According to HSE12, a (110) film of KNa2P (around 8 Å in thickness, indices relative to the ordered structure's axes, outermost Na exchanged for In) (remark: doubtful) has a vacuum work function of 2.37 eV.